DFT results

Crystal & Symmetry & Case & Method & Remark & Result & expt. \\
\hline
Ba2 Bi1 La1 O6 & C2/m, #12 & -3% uniaxial strain along [010] & PET-OMAD-S+D3(BJ) (machine-learned potential) & - & lowest Γ-point phonon frequency excluding acoustic modes (imaginary reported as negative) 48.34 cm^-1 & - \\
Ga3 In1 P3 Sb1 & P3m1, #156 & -0.8% biaxial strain in the (11-20) plane & PET-OMat-S (machine-learned potential) & - & atomic volume 24 Å3/atom & - \\
Cd3 Mg1 S1 Se3 & R3m, #160 & +1% biaxial strain in the (0001) plane & HSE06 & - & theoretical lowest direct bandgap 1.843 eV; E_strained − E_unstrained 1.549 meV per atom; average in-plane stress (σ_xx + σ_yy)/2 (tensile > 0) 0.898 GPa & - \\
Li1 Pb1 Pd1 Y1 & F-43m, #216 & - & PBEsol & doubtful & static dielectric constant 30 & - \\
Cu1 Lu1 Sn1 & P6₃/mmc, #194 & - & HSE12s+SOC & - & mean density of states in a window of roughly ±0.2 eV centred on E_F 0.227 states/eV per atom & - \\
Ga2GeSe & I-42d & - & PBEsol & - & compression modulus 57 GPa & - \\
As1 Ba1 Cu2 P1 & I4mm, #107 & - & r2SCAN & - & density ρ 6.129 g/cm³; average distance from each atom to its closest neighbor 2.567 Å; unit cell dimension a 4.065 Å; length of lattice vector c 12.14 Å; Cu-site bond length averaged over the 4 nearest neighbours 2.393 Å & - \\
zinc-blende MgSe & F-43m & - & r2SCANh & - & theoretical lowest direct bandgap 3.880 eV & band gap 4.05 eV (zinc blende, 300 K) \\
RuCuZn2 & Fm-3m & - & PBEsol & - & lowest Γ-point phonon frequency excluding acoustic modes (imaginary reported as negative) 167.0 cm^-1; λ 0.126; electron MFP at 300 K 22.92 nm & - \\
In6 S1 Te5 & Cm, #8 & - & LDA & doubtful: it includes the strain energy of another functional's geometry & energy of mixing ΔE_mix (reference states: InTe and InS, both in space group R-3m) 10.32 meV per atom & - \\
Hf2Zr2CN & Cmmm & - & PBEsol & - & ρ(300 K) 24 μΩ-cm & - \\
GaIn4As3P2 & R3m & - & GFN1-xTB (tight binding) & - & atomic volume 26 Å3/atom & - \\
As1 B4 P2 Sb1 & Pmm2, #25 & at 15 GPa & HSE06 & - & theoretical lowest direct bandgap 1.372 eV & - \\
In2 Nb5 V1 & I4/mmm, #139 & - & r2SCAN & without LO-TO splitting & ω_max(Γ) 244 cm^-1 & - \\
Cs1 Lu1 O2 & P6₃/mmc, #194 & - & MACE-MPA-0 (machine-learned potential) & - & atomic volume 18 Å3/atom & - \\
BaGa2SiSe6 & P1 & - & PET-OMat-S (machine-learned potential) & - & formation enthalpy -0.9 eV/atom & - \\